First-principles data

Q: What does DFT-r2SCAN give for Ir₂Ta₉S₆ [P-62m]?
A: The iridium electric field gradient (V_zz) is 27.1 ×10²¹ V/m², the EFG asymmetry parameter η at the Ir site is 0.00, the unsigned quadrupole coupling constant (QCC) of Ir is 534 MHz and the highest Ir NQR frequency is 267 MHz.

Q: What does GW (G₀W₀@r2SCAN) give for scheelite-type lanthanum arsenate?
A: The calculated E_gap is 7.1 eV.

Q: What does r2SCAN with spin–orbit coupling give for Y₂MnAg [P4/mmm]?
A: The magnetic anisotropy constant K is -0.17 MJ/m³ and the MAE is -0.10 meV per magnetic atom.

Q: What does r2SCAN with spin–orbit coupling give for γ-iron oxyhydroxide [Cmcm]?
A: The orbital moment of Fe for a-axis magnetisation is 0.017 Bohr magnetons and the μ_orb of Fe (spins ∥ [0 3 −2]) is 0.017 Bohr magnetons.